amorphous 2:1:3 indium-gallium-zinc oxide, random O atom, no defects by r2SCAN with a full core hole (remark: such values missed their lab check; a learned potential made the glass) → normalized first moment of the O K-edge absorption spectrum over 528–548 eV (1 eV broadening, calibrated to the measured ZnO peak, 5-site average for O bound to 2 In, 1 Ga and 1 Zn) 538.65 eV, E_centroid (O K-edge XAS, 528–548 eV, 1 eV broadening, calibrated to expt. ZnO peak, avg. of the 8 sites bonded to 2 In + 2 Zn) 538.33 eV, E_centroid (O K-edge XAS, 528–548 eV, 1 eV broadening, calibrated to expt. ZnO peak, avg. of the 6 sites bonded to 3 In + 1 Zn) 538.27 eV, normalized first moment of the O K-edge absorption spectrum over 528–548 eV (1 eV broadening, calibrated to the measured ZnO peak, 4-site average for O bound to 1 In, 1 Ga and 1 Zn) 538.39 eV, normalized first moment of the O K-edge absorption spectrum over 528–548 eV (1 eV broadening, calibrated to the measured ZnO peak, 11-site average for O bound to 1 In, 1 Ga and 2 Zn) 538.46 eV, E_centroid (O K-edge XAS, 528–548 eV, 1 eV broadening, calibrated to expt. ZnO peak, avg. of the 4 sites bonded to 1 In + 3 Zn) 538.61 eV
amorphous 5:1:3 indium-gallium-zinc oxide, O atom (of those within 4 Å) whose 1s level changes most at an O vacancy (charge 0) by r2SCAN with half a core hole (remark: such values missed their lab check; a learned potential made the glass; some sites may ionize in a larger cell; some sites aren't minima in HSE06) → E_centroid (O K-edge XAS, 528–548 eV, 1 eV broadening, calibrated to expt. ZnO peak, avg. of 21 sites) 538.54 eV, centre of gravity of the oxygen K-edge X-ray absorption from 528 to 548 eV, with 1 eV broadening and the energy scale set by the measured ZnO peak, smallest of 21 site values 538.00 eV, center of gravity of the O K-edge absorption spectrum between 528 and 548 eV (broadened by 1 eV, calibrated against the measured peak of ZnO, highest of 21 sites) 539.18 eV, site-to-site scatter of the normalized first moment of the O K-edge absorption spectrum (1σ, 21 sites) 0.33 eV, E_centroid (O K-edge XAS, 528–548 eV, 1 eV broadening, calibrated to expt. ZnO peak, avg. of the 6 sites bonded to 2 In + 1 Ga) 538.54 eV, E_centroid (O K-edge XAS, 528–548 eV, 1 eV broadening, calibrated to expt. ZnO peak, avg. of the 5 sites bonded to 3 In + 1 Zn) 538.22 eV